DFT results

crystal & space group & case & method & remark & result \\
\hline
C$_{18}$H$_{10}$Cl$_{2}$ & P$\bar{1}$ & at a pressure of 1 GPa & HSE06+D3 & - & first-shell Cl bond distance (max.) 1.716 Å; volumetric strain -7.058 % \\
C$_{12}$H$_{11}$Cl$_{3}$CoN$_{6}$ & P$\bar{1}$ & at a pressure of 3 GPa & r²SCAN+D3(BJ) & doubtful: two programs disagree under rVV10 & first-shell Cl bond distance (max.) 2.454 Å \\
C$_{9}$H$_{4}$Cl$_{3}$IO & P$\bar{1}$ & at a pressure of 1.5 GPa & r²SCAN+D3(BJ) & - & first-shell Cl bond distance (max.) 1.726 Å; volumetric strain -9.815 % \\